Computed values

TiN, B_i, in the energetically most favorable arrangement on its migration route by RPBE (remark: a rival form or path lies close; not checked against measurements) → lowest eigenvalue of the elastic dipole tensor (positive for lattice expansion) 10.9 eV, intermediate eigenvalue of the elastic dipole tensor (positive for lattice expansion) 10.9 eV, P1 (elastic dipole principal values ordered P1 ≥ P2 ≥ P3, positive for dilatation of the crystal) 25.3 eV
transition state in the aqueous oxidation of the Ge-H bond of GeH(GeH3)2-H (a cluster model of germanium) by ClO⁻, 3 further explicit waters, etchant at 1 mol/L, one-step oxidation; at this point: Ge-O forms, H-O forms, Ge-H breaks and O-Cl breaks by B3LYP-D4/C-PCM → Ge-H bond distance (bond to the leaving group) 1.652 Å, magnitude of the imaginary frequency ν‡ 642 cm^-1, Ge···O distance for the bond being formed 2.937 Å, bond angle between the attacking and departing groups 7 °
non-crystalline In–Ga–Zn oxide with [In]:[Ga]:[Zn] = 2:1:1, Ga atom (bonded to 4 O at 1.83 to 1.87 Å), quenched, defect-free, sample ID 1 by LAK on r2SCAN geometries (remark: such values missed their lab check; a learned potential made the glass) → quadrupole interaction constant C_Q of the ⁷¹Ga nucleus 14.6 MHz
Ru(0001), with a quarter layer of O in hcp hollows (2×2), N atom (bonded to 2 C and Ti; one of 2 alike) of intact adsorbed Ti(NMe2)4, coverage 0.99 per nm² by r2SCAN on r2SCAN+rVV10 geometries → ground-state Bader charge of N -1.25 e, atoms-in-molecules (AIM) charge on N with the core vacancy present and its charge counted -1.19 e, gain in QTAIM electron population of the adsorbate due to the core hole (exaggerates the charge transfer) 0.69, max–min spread in initial-state N 1s chemical shifts among like atoms 0.12 eV
monoclinic HfO2 (P21/c, monoclinic), Li_i–Vac_Hf center, ground-state structure at each charge state q by r²SCAN (remark: not checked against measurements) → Ω_rel for q = -1 with EF at the valence-band maximum 2.8 Å^3, relaxation volume ΔV_rel of the -1 charge state, Fermi energy at the conduction band edge 1.9 Å^3, linear strain dependence of the formation energy under in-plane biaxial tension on (001), defect charge -1, Fermi level pinned at the valence band edge -21 meV/%, strain derivative of the defect formation energy under uniaxial tension along [100], charge state -1, Fermi level at the VBM -93 meV/%
wurtzite GaN (P63mc), B on Ga's site next to a vacancy of Ga, net spin 2 μB at charge -1 and 1 μB at charge -2 by r2SCAN + one-dimensional multiphonon theory with HSE06 coupling (remark: such values missed their lab check badly, and real capture can be far faster) → direct MPE electron capture cross section at room temperature (initial charge -1) 2.3e-21 cm²
gas-phase reaction GeMe3(SiMe3) → GeMe3 + SiMe3 by a collision-limit estimate on ωB97M(2)//PBE0-D3(BJ) (remark: not checked against measurements) → log10(k∞,max/s⁻¹) at 200 °C -15.8, log10(k∞,max/s⁻¹) at 300 °C -9.7, log10(k∞,max/s⁻¹) at 400 °C -5.4
the bcc Mo(110) / one sheet of graphene / bcc W(110) junction, listed from the bottom up, matched at 8:11:8 surface cells, strained by up to 2.3%, each crystal's close-packed rows turned from the last one's by 11° then 11°, taking the sheet's zigzag rows by PBEsol with spin–orbit coupling + Landauer transport (remark: the same calculation in r2SCAN missed its lab check on sharp joins of pure metals; an idealized interface; a layer is distorted or partly rebuilt) → areal resistance 2.21 fΩ m², mean electron reflectivity seen from the lower Mo 74.2 %, average electron reflection coefficient, incident from the top W 60.2 %, Landauer conductance per unit cross-sectional area 0.3043 ×10¹⁵ S/m²
gaseous GeMeBr2, name: dibromo(methyl)germanium by ωB97X-D3(BJ) → E_ZPE 1.049 eV, harmonic frequency of the softest vibrational mode 92 cm^-1, highest ν_harm 3190 cm^-1
gas-phase reaction CoCp(CO)2 + Si(CH3)(OSiH3)3 → Co(CH3)(CO)2 + Si(OSiH3)3(cyclo[CHCHCHCHCH]), second reactant: a molecular model of a methyl; surface modeled: a low-k organosilicate by ωB97M-V//ωB97X-D3(BJ) (remark: not checked against measurements) → enthalpy change at 298 K from the separated reactants to the singlet activated complex of step 2 of 2 255.9 kJ/mol
InGaZnO4 in a low-density amorphous state at 5.24 g/cm³, O atom (bonded to 1 In, 1 Ga and 1 Zn; 3.87 Å from the defect) at interstitial H (charge +1; as a hydroxyl; nearest metals Ga at 2.3 Å, Zn at 2.5 Å, In at 2.6 Å, Ga at 2.8 Å and Zn at 3.4 Å) by HSE06 on r2SCAN geometries (remark: such values missed their lab check; a learned potential made the glass; includes a lasting rearrangement of the glass) → oxygen-17 quadrupolar coupling C_Q 5.21 MHz
(110) surface of niobium carrying 3.3 Cl per nm² on the terrace, etch step *NbCl4 + *Cl → NbCl5(g) (the Nb is an adatom, and takes Cl from the terrace), surface area of 1.23 nm² per cell by r2SCAN+rVV10 (remark: not checked against measurements) → reaction energy with the separated products as the final state 7.47 eV